fergusonite LuNbO4 (space group C2/c)
functional: HSE06
volume: 11.9 Å³/atom

LaPtPdGa2(100) surface (space group P4/nmm, tetragonal), 8.6 Å thick
functional: mBEEF
remark: doubtful: it includes the strain energy of another functional's geometry
surface energy: 1.15 J/m2